[PET-OMAD-S (machine-learned potential)] Cu2YLaO2Te2 (P4mm), I substitutional on Te (site 1 of 2), 1 in 8: substitutional energy = -0.07 eV
[TM] Bi3In3S8 (R-3m), Pb substitutional on In (6-fold site), 1 in 6 (remark: doubtful: it includes the strain energy of another functional's geometry): substitutional energy = -0.27 eV
[HSE] Nb3WSeTe7 (Cm), As substituting for Se, 1 in 4 (remark: doubtful: it includes the strain energy of another functional's geometry): substitutional energy = 0.96 eV
[r2SCAN+rVV10] WSTe (P1), As substituting for Te (site 1 of 4), 1 in 8: substitutional energy = 0.45 eV